Computed values

Task: estimate the B3LYP-D4/C-PCM with no outer waters result for [Fe(NO3)(H2O)5]⁺(aq) (octahedral, quintet, ligand bound by 1 O; ligand, in any protonation state: nitrate).
Answer: interatomic distance from Fe to the ligand's O donor atom 2.176 Å, shortest Fe–O_w bond distance 2.137 Å and longest Fe–OH2 bond length 2.154 Å

Q: What does B3LYP-D4/C-PCM with no outer waters give for aqueous [Fe(H2PO2)(H2O)5]²⁺ (octahedral, sextet, ligand bound by 1 O; ligand, in any protonation state: hypophosphite)?
A: The interatomic distance from Fe to the ligand's O donor atom is 1.883 Å, the shortest Fe–O_w bond distance is 2.053 Å and the longest Fe–OH2 bond length is 2.095 Å.